First-principles data

Formula	Symmetry	System	Method	Result
CoNi2Zn	P4mm, no. 99	-	PBEsol+SOC	computed band gap 0.00 eV
Ti8MoWCo6	I4/mmm	on the lattice of Ti8MoWRh6	r2SCAN	density of states within about 0.4 eV of the Fermi level 0.728 states/eV per atom; spin polarisation near the Fermi level 29.86 %; largest spin moment on one atom 1.558 μB
Ti2Sn	P6_3/mmc, no. 194	-	N12	density of states within about 0.2 eV of the Fermi level 0.640 states/eV per atom
Hf2Ti4NiSb	Pm	-1.6% biaxial strain in the (100) plane	HSE06	computed band gap 0.00 eV